compound, symmetry, case, theory, remark, result
"interstitial O near the SiO₂/Si₀.₇₅Ge₀.₂₅(110) interface, with Si₀.₇₅Ge₀.₂₅ strained to match Si", -, "0.3 Å into the Si0.75Ge0.25 from interface 1, bonded to 2 Si at charge 0, bonded to 2 Si at charge -2, Fermi level at the VBM of Si0.75Ge0.25, against O2 molecules", HSE06 hybrid DFT, one site in one model; not checked against measurements, "ΔEf, charge state 0 -3.85 eV; ΔEf, charge state -2 1.02 eV"
4H-silicon carbide, "P6₃mc, no. 186", "mercury-for-silicon substitution, 4H polytype, charge +1, spin 3/2, on the hexagonal site of Si, about C3v symmetry, nucleus: Si with 4 C at 1.88 to 1.89 Å, 3.36 Å from the atom with the most spin, mean of 3 alike", HSE06 hybrid DFT, -, Voronoi spin population of the atom -0.001 electrons; PAW-sphere p spin population of the atom -0.001 electrons; d-projected spin magnetization within the atom's PAW sphere 0.001 electrons
monoclinic gallium oxide, -, "complex of a zinc-for-gallium substitution and a nitrogen-for-oxygen substitution, charge +3, at a 4-fold site of Ga and a 3-fold site of O, C1 but nearly Cs symmetry, local vibrational mode: the 2nd highest of 2, an asymmetric O-N-O stretch", HSE06 at r²SCAN's lattice, "its lab check passed, but had no case like this; may lie within the host's longitudinal optical band", harmonic vibrational frequency 945 cm^-1
Al3Hf, I4/mmm, "free-standing 1.15 nm diameter [100] nanowire, D022 structure, 24 atoms per repeat, as Al18Hf6, 300 K, current along the wire", PBEsol on rescaled r²SCAN geometries, not checked against measurements; partly reconstructed from the ideal cut, ballistic conductance 5.40 G₀; ballistic conductance normalised to cross-sectional area 0.403 ×10¹⁵ S/m²; conductance per unit cross section relative to bulk in the ballistic limit 0.774; (σ/τ)/(σ/τ)_bulk at equal constant τ 0.288
amorphous ternary oxide containing indium and gallium in a mole ratio of 1 to 5, -, "O atom (bonded to 1 In and 2 Ga at 1.87 to 2.12 Å), pristine, quenched model 4", r2SCAN meta-GGA, "such values missed their lab check; a learned potential made the glass; the sign means little, as η is near 1", electric quadrupole coupling constant C_Q of the O-17 nucleus -3.39 MHz; asymmetry ηQ of the quadrupole coupling tensor 0.90
baddeleyite (zirconia), -, "complex of a tantalum-for-zirconium substitution and a gallium-for-zirconium substitution, charge -1, spin 1/2, about C1 symmetry, nucleus: O with 1 Ga at 2.07 Å, 2 Zr at 2.17 to 2.42 Å and 1 Ta at 2.22 Å, 2.22 Å from the atom with the most spin", DD-PBE0 on HSE06 geometries, -, "¹⁷O Fermi contact term -0.03 MHz; axial component of the ¹⁷O hyperfine tensor, (A∥ − A_iso)/2 -3.20 MHz; ¹⁷O nuclear quadrupole coupling e²Qq/h -2.53 MHz; Voronoi spin population of the atom 0.030 electrons"
Si(100)-(2×1) passivated with one H per dimer atom (two per dimer), -, "etch step (*Si)2(*SiH)SiH + H2O(g) + H2O(g) → (*Si)2SiH(OH) + *SiH2 + H2O(g) (H2O breaking the Si-Si dimer bond, with a second H2O as the proton's relay), cell area 1.18 nm²", ωB97M-V//r²SCAN+rVV10, not checked against measurements, combined adsorption energy of the two reactant molecules before reaction (negative = exothermic) -0.68 eV
O vacancy near the interface of SiO₂ on Si₀.₅Ge₀.₅(001) strained to Si, -, "0.9 Å into the Si0.5Ge0.5 from interface 1, total charge 0, reaction: among the atoms of Si-Si + NH3, a step that breaks N-H and forms Si-H", HSE06 hybrid DFT, one path at one site in one model; a more direct path may be much lower; not checked against measurements, ΔETS vs. neutral site + NH₃(g) 0.31 eV
adsorbate-free Mo(110), -, "surface Mo atom (bonded to 10 Mo, and to Cl and Al of the adsorbate; 0.1 Å above the adsorbate-free surface's top heavy atom) beside intact adsorbed AlMeCl2, at a coverage of 0.89/nm²", r²SCAN on r²SCAN+rVV10 geometries, "at best metastable, as a reacted form is lower", "Bader charge on Mo in the ground state 0.17 e; Bader charge on Mo in the core-hole state, including the charge of the hole -0.28 e"
C at an interstitial site near the interface between (1-100)-oriented 4H-SiC and its SiO₂ overlayer, -, "1.2 Å into amorphous SiO₂ from interface 2, bonded to 1 C + 3 Si at charge +2 and to 4 Si at charge -2", r2SCAN meta-GGA, one site in one model; one charge is only metastable; includes a wider rearrangement of the stack; the defect moves or rebonds away from this site; the same calculation in HSE06 missed its lab check, "trap energy ET − EV for the -1/-2 transition, with EV of 4H-SiC 2.77 eV"
gas-phase silylation Ni(tmeda)Cl2 + SiHCl3 → Ni(SiCl3)(tmeda)Cl + HCl, -, tmeda: tetramethylethylenediamine, ωB97X-D3(BJ), -, "length of the first reactant's nickel–chlorine bond undergoing reaction 2.21 Å; first-reactant Mayer bond order for the Ni–Cl bond that undergoes reaction 0.83; Hirshfeld atomic charge on nickel in reactant 1 0.28 e; length of the reacting H–Si bond in the second reactant 1.47 Å; H-Si Mayer BO (reacting bond, reactant 2) 0.94"
cubic yttrium oxide, -, "complex of a hydrogen interstitial and a fluorine-for-oxygen substitution, charge -1, spin 1/2, about C1 symmetry, nucleus: O with 4 Y at 2.22 to 2.30 Å, 4.05 Å from the atom with the most spin", DD-PBE0 on HSE06 geometries, "the sign means little, as η is near 1", ¹⁷O nuclear quadrupole coupling e²Qq/h 0.87 MHz
MgZn7Se8, F-43m, "Nb on Zn's site, an ordered alloy, on the 4b site with 4 Se neighbours at a mean 2.47 Å, in the growth that favours it most, with chemical potentials relative to the elements of -0.35 eV for Nb and -0.17 eV for Zn", r²SCAN with HSE06 band edges, an unsure finite-size correction; not checked against measurements, formation energy in the +3 charge state with the Fermi level at the valence band maximum -0.42 eV
molybdenum monocarbide (MoC), "P-6m2, no. 187", "iridium-for-carbon substitution, element-rich limits at μi = μi(pure element) or where a vacancy formation energy reaches zero, other compounds neglected", optB86b-vdW on r²SCAN geometries, not checked against measurements; may not be converged with the cell's size, heat of solution of bulk iridium at the Mo-rich limit 6.36 eV; heat of solution of bulk iridium at the C-rich limit 6.81 eV
Si₀.₅Ge₀.₅(100)(2×1) with two H per dimer (one on each atom), -, "etch step (*Ge)(*Si)(*SiH)GeF + HF(g) → (*Si)(*SiH)GeF2 + *GeH (HF breaking the Ge-Ge back bond), initial Ge coordination: F 1.77, Si 2.40, Si 2.47, Ge 2.44 Å, 2.44 Å bond broken, cell area 1.22 nm²", r²SCAN+rVV10, one random arrangement of the alloy, new Ge-F bond length in the product 1.75 Å; new Ge-H bond length in the product 1.54 Å
pristine (0001) facet of α-phase Al₂O₃, -, "Cl atom (bonded to Ga, and to Al of the surface; one of 3 alike) of intact adsorbed GaCl3, at a coverage of 0.73/nm²", HSE06 ΔSCF on r²SCAN+rVV10 geometries, "its lab check passed, but had no case like this", "EB(Cl 2p3/2) (adsorbate-free surface E_vac = 0, calibrated to one experimental line) 205.01 eV"
Ta₄N₅, "I4/m, no. 87", "Au impurity, element-rich limits at μi = μi(pure element) or where a vacancy formation energy reaches zero, other compounds neglected", RPBE on r²SCAN geometries, "not checked against measurements; a lower, disordered structure isn't counted; this route is in doubt", "Q_int (equilibrium, Ta-rich, from the most stable site) 6.73 eV; Q_int (equilibrium, N-rich, from the most stable site) 5.62 eV"
"RuCp2 adsorbed on AlN(0001), with OH on three in four of the top Al atoms and H2O on the rest", -, "intact molecule, surface coverage 1.00 nm^-2", RPBE-D3//r²SCAN+rVV10, "not checked against measurements; the slab has an unscreened polarization field; the surface is metastable, as it has a lower form; a bond of the surface opens", adsorbate binding energy Eb (more negative = stronger binding) -0.53 eV
amorphous SiO₂ surface carrying 4.1 × 10¹⁴ OH/cm², -, "band of the Si-O stretch of OH bonded to Si (the higher in wavenumber of 2 such; 2 modes per cell) at the reacting site before the step O-H* + O-Hf(C5H5)(NMe2)2* → (O)2Hf(C5H5)(NMe2)* + HNMe2 (earlier: HfCp(NMe2)3 binds at O-H and loses NMe2 as HNMe2), simulation cell of 1.5 nm²", r²SCAN+rVV10, "such values missed their lab check in r2SCAN+rVV10; one small patch, and a learned potential made the glass", harmonic wavenumber of the lowest mode in the band 982 cm^-1; highest harmonic frequency in the band 1008 cm^-1; harmonic frequency (E ⊥ surface) 1008 cm^-1; ω_harm (E ∥ surface) 990 cm^-1
amorphous ternary oxide containing gallium and zinc in a mole ratio of 5 to 1, -, "Ga atom (with a share of the trapped electrons; neighbours O at 1.89, 1.94 and 2.00 Å; nearest metal Ga at 2.41 Å; 2.54 Å from the defect) at interstitial H (charge -1; as a hydroxyl; nearest metals Zn at 2.5 Å, Ga at 2.5 Å, Ga at 2.6 Å, Ga at 2.6 Å and Ga at 2.8 Å)", HSE06 ΔSCF on r²SCAN geometries, "not checked against measurements; a learned potential made the glass; metals trap two of the electrons; without the cell's charged background, about 0.2 eV higher per unit of positive charge", Ga 2p core-level shift (CLS) from the mean Ga binding energy in the pristine film -0.06 eV
H transfer to the surface (SiH₃Cl* → SiH₂Cl* + H*) on the Si-terminated (112) slab of tetragonal MoSi₂ with a preadsorbed Mo layer of 19.4 atoms nm⁻², -, A = 1.24 nm², optB88-vdW//rev-vdW-DF2, "the same calculation in rev-vdW-DF2 missed its lab check on clean surfaces' barriers; an adsorbed state may be short-lived; it may split as it lands; the path may rise further; only an estimate, as no saddle converged", activation energy from the adsorbed reactant 0.22 eV
amorphous-phase GeS₂, -, "one N2 molecule, bottleneck of one cell, d(center–nearest atom) = 2.45 Å in the unperturbed host, guest–host d_min = 3.10 Å for N···S", r²SCAN+rVV10, "not checked against measurements; a learned potential made the glass; the top is approximate, as no saddle converged", "overall permeation barrier along the optimal minimum-energy path (MEP) through the glass, referenced to the isolated gas species 0.49 eV; overall diffusion barrier along the optimal minimum-energy path (MEP) through the glass, referenced to the lowest-energy site 0.59 eV; zero-point energy (ZPE) correction to the energy barrier for permeation 0.03 eV"
amorphous In-Ga-Zn-O (In:Ga:Zn = 1:3:2), -, "Zn atom (bonded to 4 O; 3.35 Å from the defect) at an O vacancy (charge +2; the missing O was bonded to 1 In, 1 Ga and 2 Zn; nearest metals Ga at 1.9 Å, Zn at 2.3 Å, Zn at 2.3 Å, In at 2.8 Å and Zn at 3.4 Å)", r2SCAN meta-GGA, such values missed their lab check; a learned potential made the glass, C_Q(⁶⁷Zn) -15.6 MHz; asymmetry ηQ of the quadrupole coupling tensor 0.18
an extra Co atom in amorphous SiO2 of low density, -, "charge -1, Fermi level at mid-gap, mean over cells' lowest sites", r²SCAN+rVV10 on r²SCAN geometries, not checked against measurements; the glass is a bond-switching model, solution energy relative to bulk Co 5.32 eV; solution energy relative to an isolated Co atom 0.43 eV
"thermal ALD of TaN on N-terminated ε-TaN(10-11) from TaI5, then NH3, then H2", -, "doses: 10 Pa for 2 s then 100 Pa for 10 s then 100 Pa for 10 s, with 5 s purges", a mean-field microkinetic model on RPBE//rev-vdW-DF2 (worse than guessing on published processes), "this model missed its lab check; the model lacks some of a nitride's states, so a lack of growth may be false; self-limited growth, off the film's composition", net N gain per ALD cycle at a substrate temperature of 300 °C 3.1 atoms/nm²; net Ta gain per ALD cycle at a substrate temperature of 300 °C 2.1 atoms/nm²
hafnium disilicide (HfSi₂), "Cmcm, no. 63", "freestanding 1.7 nm (010) film, 11-atomic-layer slab, Si-terminated on both sides, unrelaxed spacing of 2.10 Å to the subsurface Hf layer", PBEsol on rescaled r²SCAN geometries, -, density of states at the Fermi level 0.378 states/(eV atom)
"F adsorbed on clean Nb(110), coverage 13.0 nm⁻²", -, "removal of one surface atom as NbF3(g), cell area 0.92 nm²", RPBE//r²SCAN+rVV10, not checked against measurements; an upper bound, "minimum removal energy over the sites sampled, any ligands coming from the surface 5.65 eV"
IrF6 adsorbed on Al/Ir-terminated IrAl(110) precovered with 7.8 H per nm², -, 1.02 nm² cell, RPBE//rev-vdW-DF2, "the same calculation in rev-vdW-DF2 missed its lab check on clean surfaces; the layer rearranges into a higher form than its reference, and a lower one may exist; an adsorbed state may be short-lived", adsorption energy ΔE_ads (exothermic negative) -2.70 eV
gaseous CdF, -, name: cadmium monofluoride, binary-encounter-Bethe (BEB) theory on G0W0 levels//ωB97X-D3(BJ), this method missed its lab check, maximum total electron ionization cross section σ_max 6.07 Å²
"Sb-doped ZnTe (F-43m, 6.25% of Te sites substituted, 1.1×10²¹ cm⁻³)", -, "neutral dopant repeated periodically, cell clamped at the dopant-free r2SCAN+rVV10 lattice, SO coupling ignored", LAK on r²SCAN geometries, not checked against measurements, valence band maximum minus Fermi energy for the pristine crystal with an equal number of holes in the rigid-band picture 0.252 eV; Fermi-level DOS of the undoped crystal in the rigid-band approximation (RBA) at the same hole density p 7e+21 per eV per cm³
carbon (C), "Fd-3m, no. 227", "complex of oxygen at a substitutional site and nitrogen at a substitutional site, charge -1, Cs symmetry, atom: the defect's N, with 3 C as neighbours", RPBE at r²SCAN's lattice, -, Einstein wavenumber ν̃_E in the stiffest direction with the remaining atoms held fixed 1017 cm^-1
reaction Rh(hfac)(CO)2* → Rh(CO)2* + hfac* on Rh(111) precovered with 11.4 Al per nm², -, "1.57 nm² cell, hfac: hexafluoroacetylacetonate", harmonic transition-state theory on r²SCAN+rVV10//rev-vdW-DF2, "the same calculation in rev-vdW-DF2 missed its lab check on clean surfaces' barriers; the surface itself rearranges; it may split as it lands; the layer has a lower arrangement that the search missed; the search may have missed a lower arrangement of the layer; the slab's lower magnetic state isn't used; may be too fast, as any rise to the separated fragments isn't counted", log10 of the forward rate coefficient in s⁻¹ at 200 °C 7.7; log10 of the forward rate coefficient in s⁻¹ at 300 °C 8.6; log10 of the forward rate coefficient in s⁻¹ at 400 °C 9.3